Calculated properties

Crystal & Method & Remark & Upper limit of log10 k∞ (k∞ in s⁻¹) at 200 °C & Upper limit of log10 k∞ (k∞ in s⁻¹) at 300 °C & Upper limit of log10 k∞ (k∞ in s⁻¹) at 400 °C \\
\hline
gas-phase reaction YCl2(OMe) → YCl2 + OMe & a collision-limit estimate on PBE0-D3(BJ) & not checked against measurements & -34.4 & -25.3 & -18.9 \\
gas-phase reaction AsCl2(OtBu) → AsCl2 + OtBu & a collision-limit estimate on ωB97M-V//PBE0-D3(BJ) & not checked against measurements & -13.5 & -7.7 & -3.7 \\
gas-phase reaction TaHCl4 → TaCl4 + H & a collision-limit estimate on PBE0-D3(BJ) & not checked against measurements & -9.5 & -5.0 & -1.8 \\
gas-phase reaction Zr(NH2)3(NMe2) → Zr(NH2)2(NMe2) + NH2 & a collision-limit estimate on CCSD(T)//PBE0-D3(BJ) & not checked against measurements & -27.4 & -19.5 & -14.0 \\